Crystal & Symmetry & Case & Theory & Result \\
\hline
BaZnAsH & P4/nmm & temperature: 300 & PET-OMat, anharmonic (SCPH), on a structure that the potential relaxed and DFT didn't & lowest static frequency in the superlattice at 300 K by SCPH in a learned potential 36 cm⁻¹; static frequency of the softest mode that doubles the cell at 300 K by SCPH in a learned potential 36 cm⁻¹; static frequency of the lowest optical mode at Γ, if it's polar, at 300 K by SCPH in a learned potential 66 cm⁻¹; anharmonicity σ at 300 K by SCPH in a learned potential 0.32; vibrational free energy at 300 K by SCPH in a learned potential -5.7 meV per atom; temperature from which it is stable by SCPH in a learned potential 0.0 K \\
NaAg2CoF6 & Fm-3m, No. 225 & temperature: 300 & PET-OMat, anharmonic (SCPH) (on a structure that the potential relaxed and DFT didn't) & lowest static frequency in the superlattice at 300 K by SCPH in a learned potential -58 cm⁻¹; static frequency of the softest mode that doubles the cell at 300 K by SCPH in a learned potential -58 cm⁻¹; anharmonicity σ at 300 K by SCPH in a learned potential 0.64 \\
Ba2AgSb & Fm-3m, No. 225 & temperature: 300 & PET-OMat, anharmonic (SCPH) (on a structure that the potential relaxed and DFT didn't) & lowest static frequency in the superlattice at 300 K by SCPH in a learned potential 26 cm⁻¹; static frequency of the softest mode that doubles the cell at 300 K by SCPH in a learned potential 38 cm⁻¹; static frequency of the lowest optical mode at Γ, if it's polar, at 300 K by SCPH in a learned potential 54 cm⁻¹; anharmonicity σ at 300 K by SCPH in a learned potential 0.29; vibrational free energy at 300 K by SCPH in a learned potential -94.7 meV per atom; temperature from which it is stable by SCPH in a learned potential 0.0 K \\
MgIn2 & I4/mmm, No. 139 & temperature: 300 & PET-OMAD, anharmonic (SCPH) (on a structure that the potential relaxed and DFT didn't) & lowest static frequency in the superlattice at 300 K by SCPH in a learned potential 16 cm⁻¹; static frequency of the softest mode that doubles the cell at 300 K by SCPH in a learned potential 16 cm⁻¹; anharmonicity σ at 300 K by SCPH in a learned potential 0.39; vibrational free energy at 300 K by SCPH in a learned potential -68.3 meV per atom; temperature from which it is stable by SCPH in a learned potential 0.0 K \\
CrB-type YSi & - & temperature: 300 & PET-OMAD, anharmonic (SCPH), on a structure that the potential relaxed and DFT didn't & lowest static frequency in the superlattice at 300 K by SCPH in a learned potential 49 cm⁻¹; static frequency of the softest mode that doubles the cell at 300 K by SCPH in a learned potential 77 cm⁻¹; anharmonicity σ at 300 K by SCPH in a learned potential 0.17; vibrational free energy at 300 K by SCPH in a learned potential -2.3 meV per atom; temperature from which it is stable by SCPH in a learned potential 0.0 K \\
AgSn3SbTe5 & R3m, No. 160 & temperature: 300 & PET-OMAD, anharmonic (SCPH) (on a structure that the potential relaxed and DFT didn't) & lowest static frequency in the superlattice at 300 K by SCPH in a learned potential 14 cm⁻¹; static frequency of the softest mode that doubles the cell at 300 K by SCPH in a learned potential 14 cm⁻¹; static frequency of the lowest optical mode at Γ, if it's polar, at 300 K by SCPH in a learned potential 34 cm⁻¹; anharmonicity σ at 300 K by SCPH in a learned potential 0.35; vibrational free energy at 300 K by SCPH in a learned potential -77.4 meV per atom; temperature from which it is stable by SCPH in a learned potential 0.0 K \\
Ti3PdPt2Ge3 & P3m1 & temperature: 300 & PET-OMAD, anharmonic (SCPH), on a structure that the potential relaxed and DFT didn't & lowest static frequency in the superlattice at 300 K by SCPH in a learned potential 34 cm⁻¹; static frequency of the softest mode that doubles the cell at 300 K by SCPH in a learned potential 34 cm⁻¹; static frequency of the lowest optical mode at Γ, if it's polar, at 300 K by SCPH in a learned potential 63 cm⁻¹; anharmonicity σ at 300 K by SCPH in a learned potential 0.16; vibrational free energy at 300 K by SCPH in a learned potential -12.2 meV per atom; temperature from which it is stable by SCPH in a learned potential 0.0 K \\
RbScSi & P4/nmm & temperature: 300 & PET-OMAD, anharmonic (SCPH), on a structure that the potential relaxed and DFT didn't & lowest static frequency in the superlattice at 300 K by SCPH in a learned potential 28 cm⁻¹; static frequency of the softest mode that doubles the cell at 300 K by SCPH in a learned potential 28 cm⁻¹; anharmonicity σ at 300 K by SCPH in a learned potential 0.22; vibrational free energy at 300 K by SCPH in a learned potential -35.8 meV per atom; temperature from which it is stable by SCPH in a learned potential 0.0 K \\
Ca4Cu3In2P5 & P-6m2, No. 187 & temperature: 300 & PET-MAD, anharmonic (SCPH), on a structure that the potential relaxed and DFT didn't & lowest static frequency in the superlattice at 300 K by SCPH in a learned potential 41 cm⁻¹; static frequency of the softest mode that doubles the cell at 300 K by SCPH in a learned potential 69 cm⁻¹; anharmonicity σ at 300 K by SCPH in a learned potential 0.21; vibrational free energy at 300 K by SCPH in a learned potential -12.2 meV per atom; temperature from which it is stable by SCPH in a learned potential 0.0 K \\
Sr3ThN3H & Pm-3m, No. 221 & temperature: 300 & PET-OMat, anharmonic (SCPH), on a structure that the potential relaxed and DFT didn't & lowest static frequency in the superlattice at 300 K by SCPH in a learned potential -80 cm⁻¹; static frequency of the softest mode that doubles the cell at 300 K by SCPH in a learned potential -42 cm⁻¹; static frequency of the lowest optical mode at Γ, if it's polar, at 300 K by SCPH in a learned potential -80 cm⁻¹; anharmonicity σ at 300 K by SCPH in a learned potential 0.63 \\
GaAlSnSb2 & Pnma, No. 62 & temperature: 300 & PET-MAD, anharmonic (SCPH), on a structure that the potential relaxed and DFT didn't & lowest static frequency in the superlattice at 300 K by SCPH in a learned potential 14 cm⁻¹; static frequency of the softest mode that doubles the cell at 300 K by SCPH in a learned potential 14 cm⁻¹; anharmonicity σ, with zero-point motion, at 300 K by SCPH in a learned potential 0.19; vibrational free energy at 300 K by SCPH in a learned potential -33.7 meV per atom; temperature from which it is stable by SCPH in a learned potential 0.0 K \\
Ca2SF2 & P-3m1, No. 164 & temperature: 300 & PET-MAD, anharmonic (SCPH), on a structure that the potential relaxed and DFT didn't & lowest static frequency in the superlattice at 300 K by SCPH in a learned potential 51 cm⁻¹; static frequency of the softest mode that doubles the cell at 300 K by SCPH in a learned potential 91 cm⁻¹; anharmonicity σ at 300 K by SCPH in a learned potential 0.27; vibrational free energy at 300 K by SCPH in a learned potential 7.0 meV per atom; temperature from which it is stable by SCPH in a learned potential 0.0 K \\
RbSiBO4 & F-43m & temperature: 300 & PET-MAD, anharmonic (SCPH), on a structure that the potential relaxed and DFT didn't & lowest static frequency in the superlattice at 300 K by SCPH in a learned potential 80 cm⁻¹; static frequency of the softest mode that doubles the cell at 300 K by SCPH in a learned potential 90 cm⁻¹; anharmonicity σ at 300 K by SCPH in a learned potential 0.21; vibrational free energy at 300 K by SCPH in a learned potential 72.6 meV per atom; temperature from which it is stable by SCPH in a learned potential 0.0 K \\
Ca3SnO & P63/mmc, No. 194 & temperature: 300 & PET-OMat, anharmonic (SCPH), on a structure that the potential relaxed and DFT didn't & lowest static frequency in the superlattice at 300 K by SCPH in a learned potential 33 cm⁻¹; static frequency of the softest mode that doubles the cell at 300 K by SCPH in a learned potential 42 cm⁻¹; anharmonicity σ, with zero-point motion, at 300 K by SCPH in a learned potential 0.24; vibrational free energy at 300 K by SCPH in a learned potential -16.6 meV per atom; temperature from which it is stable by SCPH in a learned potential 0.0 K \\
Th2HgP2O2 & P42/nmc, No. 137 & temperature: 300 & PET-OMat, anharmonic (SCPH), on a structure that the potential relaxed and DFT didn't & lowest static frequency in the superlattice at 300 K by SCPH in a learned potential 20 cm⁻¹; static frequency of the softest mode that doubles the cell at 300 K by SCPH in a learned potential 20 cm⁻¹; static frequency of the lowest optical mode at Γ, if it's polar, at 300 K by SCPH in a learned potential 33 cm⁻¹; anharmonicity σ at 300 K by SCPH in a learned potential 0.23; vibrational free energy at 300 K by SCPH in a learned potential -11.7 meV per atom; temperature from which it is stable by SCPH in a learned potential 0.0 K \\
CsMgAlF6 & Imma & temperature: 300 & PET-MAD, anharmonic (SCPH), on a structure that the potential relaxed and DFT didn't & lowest static frequency in the superlattice at 300 K by SCPH in a learned potential 35 cm⁻¹; static frequency of the softest mode that doubles the cell at 300 K by SCPH in a learned potential 35 cm⁻¹; static frequency of the lowest optical mode at Γ, if it's polar, at 300 K by SCPH in a learned potential 61 cm⁻¹; anharmonicity σ at 300 K by SCPH in a learned potential 0.24; vibrational free energy at 300 K by SCPH in a learned potential 21.4 meV per atom; temperature from which it is stable by SCPH in a learned potential 0.0 K \\